| formula | symmetry | functional | remark | ΔE_mix vs. I41/amd GdNbO4 and I41/amd YNbO4 [meV per atom] |
|---|---|---|---|---|
| GdYNb2O8 | I-4m2, no. 119 | N12-SX | doubtful: it includes the strain energy of another functional's geometry | 1.062 |